DFT results

formula  space group  theory  average volume per atom [Å³/atom]
La2PdAl  P4/mmm  OFR2  25
LuSc5Se4S4  P-1  MACE-MPA-0 (machine-learned potential)  22